| crystal | system | method | remark | F 1s binding energy shift relative to F bonded to B in gas-phase BF3 [eV] |
|---|---|---|---|---|
| monoclinic HfO2 with a fluorinated (001) face carrying bridging fluorine at an areal density of 7.6 nm⁻² | F atom (bonded to B, and to Hf of the surface; one of 2 alike) of intact adsorbed BF3, coverage 0.95 × 10¹⁴ cm⁻² | HSE06 ΔSCF on r2SCAN+rVV10 geometries | not checked against measurements; one of several forms of this termination; the surface is metastable, as it has a lower form | -2.75 |